{"compound": "Re₇Ni₉", "space_group": "I4/mmm", "method": "r2SCAN", "elastic shear modulus [GPa]": 113, "elastic modulus [GPa]": 299}
{"compound": "Cs₂Ti₄O₉", "space_group": "C2/m", "method": "r2SCAN", "elastic shear modulus [GPa]": 29, "elastic modulus [GPa]": 77}
{"compound": "Ba₂Ag₃In₂", "space_group": "Cmcm", "method": "r2SCAN", "elastic shear modulus [GPa]": 16, "elastic modulus [GPa]": 43}
{"compound": "LaPdO3", "space_group": "Pnma", "method": "r2SCAN+rVV10", "elastic shear modulus [GPa]": 33, "elastic modulus [GPa]": 93}
{"compound": "ScHf₂Ga₃", "space_group": "Amm2", "method": "r2SCAN", "elastic shear modulus [GPa]": 71, "elastic modulus [GPa]": 176}
{"compound": "Ba₂(O₂)F₂", "space_group": "C2/m", "method": "r2SCAN", "elastic shear modulus [GPa]": 30, "elastic modulus [GPa]": 78}
{"compound": "Zr₃NbC₄", "space_group": "R3̄m", "method": "r2SCAN", "elastic shear modulus [GPa]": 187, "elastic modulus [GPa]": 449}
{"compound": "hexagonal WN", "space_group": "P6̄m2", "method": "PBEsol", "elastic shear modulus [GPa]": 177, "elastic modulus [GPa]": 464, "measured": "WN (phase not stated): Young's modulus 390 GPa (single crystal)"}
{"compound": "Ti₅Zn₂Al", "space_group": "I4/mmm", "method": "r2SCAN", "elastic shear modulus [GPa]": 66, "elastic modulus [GPa]": 166}
{"compound": "PbGe₃Se₄", "space_group": "Pm", "method": "r2SCAN+rVV10", "elastic shear modulus [GPa]": 21, "elastic modulus [GPa]": 51}
{"compound": "Sr₃AlAs₃", "space_group": "Cmce", "method": "r2SCAN", "elastic shear modulus [GPa]": 26, "elastic modulus [GPa]": 66}
{"compound": "MnFeGa", "space_group": "P3m1", "method": "r2SCAN", "elastic shear modulus [GPa]": 57, "elastic modulus [GPa]": 151}
{"compound": "chalcopyrite ZnGeSb₂", "method": "r2SCAN+rVV10", "elastic shear modulus [GPa]": 32, "elastic modulus [GPa]": 81}
{"compound": "Li₂NiF₄", "space_group": "Imma", "method": "r2SCAN+U", "elastic shear modulus [GPa]": 31, "elastic modulus [GPa]": 80}
{"compound": "Bi₆IO₁₂", "space_group": "R3̄", "method": "r2SCAN+rVV10", "elastic shear modulus [GPa]": 27, "elastic modulus [GPa]": 72}
{"compound": "CuAu2RuO4", "space_group": "P2/m", "method": "r2SCAN+U", "elastic shear modulus [GPa]": 37, "elastic modulus [GPa]": 101}
{"compound": "Co₂Ni₄Cu", "space_group": "R3̄m", "method": "PBEsol", "elastic shear modulus [GPa]": 107, "elastic modulus [GPa]": 277}
{"compound": "Ca₂V₃O₈", "space_group": "C2/m", "method": "r2SCAN+U+rVV10", "elastic shear modulus [GPa]": 58, "elastic modulus [GPa]": 152}
{"compound": "Hf5Al2C3", "space_group": "R-3m", "method": "r2SCAN", "elastic shear modulus [GPa]": 124, "elastic modulus [GPa]": 294}
{"compound": "CaScIn", "space_group": "P6₃/mmc", "method": "r2SCAN", "elastic shear modulus [GPa]": 37, "elastic modulus [GPa]": 88}
{"compound": "Ti₃Fe", "space_group": "Immm", "method": "r2SCAN", "elastic shear modulus [GPa]": 66, "elastic modulus [GPa]": 168}
{"compound": "AgZn₂InSe₄", "space_group": "I4̄2m", "method": "r2SCAN", "elastic shear modulus [GPa]": 20, "elastic modulus [GPa]": 55}
{"compound": "Y₄Te₇", "space_group": "C2/m", "method": "r2SCAN+rVV10", "elastic shear modulus [GPa]": 22, "elastic modulus [GPa]": 57}
{"compound": "Y₄CoGe₈", "space_group": "Cm", "method": "r2SCAN", "elastic shear modulus [GPa]": 55, "elastic modulus [GPa]": 136}